Simulation summary

formula & symmetry & case & theory & remark & result \\
\hline
CuPPtS2 & Cmc21 & - & derived from HSE06, and from the study of doping limits (r2SCAN, against HSE06's band edges) & - & energy difference between the n-type and p-type doping limits 2.48 eV \\
CuAl2-type iron digermanide (112) surface & - & - & r2SCAN & - & surface energy per unit area 1.2 J m⁻² \\
Pd4SbSi (210) surface & Pnma & - & r2SCAN & - & surface energy per unit area 1.0 J m⁻² \\
NaNd3GeS7 & P63 & - & HSE06 & 4f levels left out & calculated direct gap Eg^dir 3.10 eV; calculated electronic band gap Eg with SOC included 2.84 eV \\
K2U2O7 (potassium diuranate) & P21/c & - & HSE06 & - & calculated band gap 3.6 eV \\
ordered Ga0.5Al0.5Sb & R3m & - & DD-RSH-CAM & - & calculated DD-RSH-CAM band gap 1.11 eV \\
La2SiO5 (lanthanum monosilicate) & P21/c & - & HSE06 & - & calculated direct gap Eg^dir 6.36 eV \\
Fe2Co13 intermetallic & C2/m & (11-1) surface plane & r2SCAN & - & workfunction 4.3 eV \\
barium molybdenum oxide (Ba3MoO6) & R-3 & (21-34) surface plane & band alignment (HSE06, as a correction to r2SCAN+rVV10) & - & lowest carrier injection barrier from CdTe calculated with the HSE06 hybrid functional -0.71 eV; Ev(CdTe) − Ev (HSE06, lowest-energy facet) -0.71 eV; HSE06 CBO vs. CdTe at the lowest-energy facet 2.92 eV \\
As3Ba3OTa & Pnma & tin incorporated on the arsenic sublattice (Sn_As) & the study of a defect (r2SCAN+rVV10, along one configuration coordinate) & - & full width at half-maximum (FWHM) of the defect-related PL band at 300 K 0.25 eV; defect Huang-Rhys factor S 8.4 \\
BNTi2 & Cmcm & - & r2SCAN & - & lowest antisite pair formation energy 6.90 eV \\
Sc3InS & Pnma & (203) surface & r2SCAN+rVV10 & - & surface energy per unit area 1.4 J m⁻² \\